Calculated properties

When W2N (P63/mmc) is calculated with PBEsol with spin–orbit coupling, the TCR at 300 K is 0.39 % per K, the volume resistivity at 77 K is 3.0 uOhm cm, the lowest 8 nm nanowire resistivity among the three axes at 300 K is 31 uOhm cm, the current-weighted electron mean free path at 300 K is 4.6 nm, the Drude relaxation time at 300 K is 8.8 fs and the electronic part of the thermal conductivity at 300 K derived from the electrical resistivity via the W–F law is 31 W/m·K. We ran DFT-r2SCAN on CaC2-type YC2 and found that its TCR at 300 K is 0.40 % per K, its volume resistivity at 77 K is 1.9 uOhm cm, its lowest 8 nm nanowire resistivity among the three axes at 300 K is 18 uOhm cm, its current-weighted electron mean free path at 300 K is 7.7 nm, its Drude relaxation time at 300 K is 7.0 fs and its electronic part of the thermal conductivity at 300 K derived from the electrical resistivity via the W–F law is 51 W/m·K. When D023 TiAl3 (I4/mmm) is calculated with DFT-r2SCAN, the TCR at 300 K is 0.42 % per K, the volume resistivity at 77 K is 0.70 uOhm cm, the lowest 8 nm nanowire resistivity among the three axes at 300 K is 28 uOhm cm, the current-weighted electron mean free path at 300 K is 18 nm, the Drude relaxation time at 300 K is 29 fs and the electronic part of the thermal conductivity at 300 K derived from the electrical resistivity via the W–F law is 68 W/m·K. We ran DFT-r2SCAN on cubic Cu7Ni (Fm-3m, #225) and found that its TCR at 300 K is 0.37 % per K, its volume resistivity at 77 K is 0.37 uOhm cm, its lowest 8 nm nanowire resistivity among the three axes at 300 K is 15 uOhm cm, its current-weighted electron mean free path at 300 K is 38 nm, its Drude relaxation time at 300 K is 45 fs and its electronic part of the thermal conductivity at 300 K derived from the electrical resistivity via the W–F law is 260 W/m·K. When CaSb2 (P21/m) is calculated with PBEsol with spin–orbit coupling, the TCR at 300 K is 0.34 % per K, the volume resistivity at 77 K is 7.7 uOhm cm, the lowest 8 nm nanowire resistivity among the three axes at 300 K is 46 uOhm cm, the current-weighted electron mean free path at 300 K is 7.4 nm, the Drude relaxation time at 300 K is 7.0 fs and the electronic part of the thermal conductivity at 300 K derived from the electrical resistivity via the W–F law is 21 W/m·K. We ran DFT-r2SCAN on cubic BiTm (Fm-3m, #225) and found that its TCR at 300 K is 0.35 % per K, its volume resistivity at 77 K is 5.1 uOhm cm, its lowest 8 nm nanowire resistivity among the three axes at 300 K is 95 uOhm cm, its current-weighted electron mean free path at 300 K is 29 nm, its Drude relaxation time at 300 K is 38 fs and its electronic part of the thermal conductivity at 300 K derived from the electrical resistivity via the W–F law is 28 W/m·K. When orthorhombic CuPt2Sr2 (Immm, #71) is calculated with PBEsol with spin–orbit coupling, the TCR at 300 K is 0.34 % per K, the volume resistivity at 77 K is 3.4 uOhm cm, the lowest 8 nm nanowire resistivity among the three axes at 300 K is 25 uOhm cm, the current-weighted electron mean free path at 300 K is 13 nm, the Drude relaxation time at 300 K is 20 fs and the electronic part of the thermal conductivity at 300 K derived from the electrical resistivity via the W–F law is 44 W/m·K. When Hf5Te4 (I4/m) is calculated with DFT-PBEsol, the TCR at 300 K is 0.35 % per K, the volume resistivity at 77 K is 12 uOhm cm, the lowest 8 nm nanowire resistivity among the three axes at 300 K is 70 uOhm cm, the current-weighted electron mean free path at 300 K is 4.2 nm, the Drude relaxation time at 300 K is 10 fs and the electronic part of the thermal conductivity at 300 K derived from the electrical resistivity via the W–F law is 12 W/m·K.